Calculated properties

## K2Na2MgZn3P4 (Fmm2)
PET-MAD-S 1.6 (machine-learned potential) results
atomic volume: 21.6 Å^3/atom

## ordered Mg₀.₂Cd₀.₈O (I4/m, no. 87), -1% biaxial strain in the (100) plane
hybrid DFT (HSE06) results
calculated band-gap energy: 1.31 eV

## SrBa₂F₆ (Immm, no. 71)
hybrid DFT (HSE06) results
calculated minimum direct energy gap: 8.773 eV

## AlSr (Pm3̄m, no. 221)
hybrid DFT (HSE06) results
calculated band-gap energy: 0.00 eV

## NiAs-type SnCu (P63/mmc)
TM results
DOS near EF (about ±0.2 eV): 0.324 states/eV per atom
average band velocity magnitude at EF: 11.41 10⁵ m/s

## B₃P₂Sb (Imm2, no. 44), at 6 GPa
DFT-PBEsol results
lowest zone-center optical phonon frequency (negative if imaginary): 168.4 cm^-1
lattice thermal conductivity at 300 K, averaged over x, y and z: 174.1 W/mK
isotropic average of the lattice thermal conductivity tensor at 300 K in the absence of isotopic disorder: 194.4 W/mK

## CrTiSe₂ (P3̄1m, no. 162)
BLYP results
remark: doubtful: it includes the strain energy of another functional's geometry
formation energy: -0.61 eV atom⁻¹

## BiNa₂LiBr₆ (R3, no. 146)
DFT (r2SCAN) results
atomic volume: 31.3 Å^3/atom